Calculated properties

| Crystal | Space group | Case | Method | Film refractive index at 365 nm | Film extinction coefficient at 365 nm |
|---|---|---|---|---|---|
| WC-type tantalum(III) nitride | - | gap: HSE06, wavelength: 365, period: 100, width: 30, height: 225 | r2SCAN, with independent particles | 3.94 | 1.97 |
| WGeSi | #129 | gap: HSE06, wavelength: 365, period: 100, width: 30, height: 150 | PBEsol, with independent particles | 4.38 | 3.14 |
| YGaAl | #194 | gap: HSE06, wavelength: 365, period: 100, width: 30, height: 150 | PBEsol, with independent particles | 2.81 | 3.07 |
| TlPb2LaSnSe5 | #160 | gap: G0W0, wavelength: 365, period: 100, width: 30, height: 150 | r2SCAN with the gap of G₀W₀@r2SCAN, with independent particles | 4.26 | 2.42 |
| TiTaRe2 | #166 | gap: HSE06, wavelength: 365, period: 100, width: 27, height: 150 | r2SCAN, with independent particles | 4.09 | 2.72 |
| CuGe3Si | #164 | gap: HSE06, wavelength: 365, period: 100, width: 30, height: 150 | r2SCAN, with independent particles | 4.25 | 2.48 |
| CaCu2O4 | #88 | gap: HSE06, wavelength: 365, period: 100, width: 30, height: 150 | r2SCAN with the gap of HSE06, with independent particles | 3.38 | 0.91 |
| Sb4TeSe5 | #4 | gap: G0W0, wavelength: 365, period: 100, width: 30, height: 150 | r2SCAN+rVV10 with the gap of G₀W₀@r2SCAN, with independent particles | 4.01 | 2.37 |